{"formula": "Al4NbGa3", "sg": "I4/mmm", "xc": "MS1", "density of states within about 0.2 eV of the Fermi level [states/eV per atom]": 0.353}
{"formula": "Pb₂Ba₂As₂O", "sg": "I4/mmm", "xc": "MACE-MPA-0 (machine-learned potential)", "lowest optical phonon at the zone centre (negative if imaginary) [cm⁻¹]": -65.97}